DFT results

Compound; Space group; Case; Functional; E_strained − E_unstrained [meV/atom]; Uniaxial stress σ (positive in tension) [GPa]
rhombohedral Zn3InAlO6; R3m; -3.6% uniaxial strain along [1-100], other dimensions held; r2SCAN meta-GGA; 12.37; -9.297